crystal; space group; theory; computed bandgap energy [eV]
Na₂Mo₂O₅(SeO₃)₂; #15; HSE06; 3.9
strontium azide (Sr(N₃)₂); #70; GW (G0W0 from r2SCAN); 7.0
Ba3SrIr2O9; P-3m1; HSE06; 0.0
BaSrTeSe; #160; r2SCAN+rVV10; 2.0
ScZr₂C₂; #71; r2SCAN; 0.0
GeNb₂O₆; #146; HSE06; 3.0
Tl₂MgMnF₆; #225; HSE06; 4.8
Cs2AgLaBr6; Fm-3m; HSE06; 4.7
Ba₂CaPo₃; #164; HSE06; 1.9
Cu₅O₄(AsO₄)₂; #2; HSE06; 1.8
Bi₆ZrO₁₂; #148; HSE06; 0.0
PdCu₃Al₂; #70; r2SCAN; 0.0